compound  case  functional  remark  result
(10-10) surface of GaN, capped with one OH per top-layer Ga and one H per top-layer N, after uptake of 1.0 HF per nm²  0.99 nm² supercell  r²SCAN+rVV10  a rebuilt layer, which a real surface needn't reach  mean Bader charge per added hydrogen atom bonded to 1 N 0.37 e; mean length of the H-N bonds formed by added H with N coordination number 1 1.012 Å
3.7 HF nm⁻² on initially bare 4H-SiC(11-20)  1.07 nm² supercell  r²SCAN+rVV10  -  mean Bader charge per added fluorine atom bonded to 1 Si -0.89 e; mean length of the F-Si bonds formed by added F with Si coordination number 1 1.603 Å
rearranged, otherwise clean β-Si3N4(0001) slab with HF adsorbed at an areal density of 0.7 nm⁻²  1.50 nm² supercell  r²SCAN+rVV10  -  mean Bader charge per added hydrogen atom bonded to 1 N 0.41 e; mean length of the H-N bonds formed by added H with N coordination number 1 1.015 Å
clean In0.5Ga0.5As(110) surface after uptake of 2.7 Cl atoms/nm²  1.46 nm² supercell  r²SCAN+rVV10  a rebuilt layer, which a real surface needn't reach; the alloy is an ordered stand-in  mean QTAIM charge of added Cl bound to 1 Ga and 1 In -0.62 e; mean Cl–In interatomic distance for added Cl bonded to 1 Ga and 1 In 2.561 Å; mean Ga–Cl bond length for added Cl bonded to 1 Ga and 1 In 2.356 Å
AlN(10-10) with one F on each top Al and one H on each top N, after 1.1 N per nm² are each replaced by 3 F  0.93 nm² supercell  r²SCAN+rVV10  a rebuilt layer, which a real surface needn't reach  mean Bader charge per added fluorine atom bonded to 2 Al -0.94 e; mean length of the F-Al bonds formed by added F with Al coordination number 2 1.792 Å
previously adsorbate-free (110) face of GaAs loaded with 8.9 HCl per square nanometer  1.35 nm² supercell  r²SCAN+rVV10  a rebuilt layer, which a real surface needn't reach  mean Bader charge per added chlorine atom bonded to 1 Ga -0.60 e; mean length of the Cl-Ga bonds formed by added Cl with Ga coordination number 1 2.170 Å
HF-adsorbed fluorinated m-HfO2(-111) (rearranged, with surface F, 1.5 HF/nm²)  1.31 nm² supercell  r²SCAN+rVV10  a rebuilt layer, which a real surface needn't reach  mean Bader charge per added hydrogen atom bonded to 1 O 0.66 e; mean length of the H-O bonds formed by added H with O coordination number 1 0.980 Å